Computed values

Pb4CdSTe4 (R-3m) by mBEEF → volume 31.4 Å³/atom